Computed values

Calculations on a surface Si atom (bonded to 3 Si, and to Cl of the adsorbate; 0.5 Å below the adsorbate-free surface's top heavy atom) beside intact adsorbed MoO2Cl2 on unpassivated silicon (100) in the p(2×2) tilted-dimer structure (coverage 0.85 per nm²) with r2SCAN+rVV10 (remark: at best metastable, as a reacted form is lower) yield a shortest bond length Si-Si of 2.33 Å, a longest bond length Si-Si of 2.41 Å and a bond length Si-Cl (to the adsorbate) of 2.27 Å.